{"compound": "free-standing (101) slab of tetragonal (P42/nmc) Hf₀.₅Zr₀.₅O₂ with 6 cation layers", "system": "(hkl) relative to a 3.6 Å × 3.6 Å × 5.2 Å cell, planes alternately Hf and Zr, adsorbate-free, 1 Zn on Hf sites with 1 V_O per 45 Å² cell, dopants one cation layer below the surface", "method": "PBEsol on r2SCAN+rVV10 geometries", "remark": "not checked against measurements; the doped film is only metastable", "solution energy (taking up wurtzite ZnO and giving off monoclinic HfO2) [eV per Zn]": 0.462, "change on doping in the vacuum-level step (face near the dopants minus far face) [eV]": -0.84}